- Si–N bond-breaking reaction of the SiCN model cluster Si(CH3)2(NH2)-NHSiH3 with HO2⁻ (O–O bond retained) in water, 3 further explicit waters, etchant at 1 mol/L, associative path: ωB97M-V/C-PCM//B3LYP-D4 (remark: this method missed its lab check; the change with temperature is unreliable; ωB97M-V's Si-N barriers are far below those from measured etch rates) log10 of the per-bond transition state theory rate in s⁻¹ at 80 °C in 1 M etchant -1.6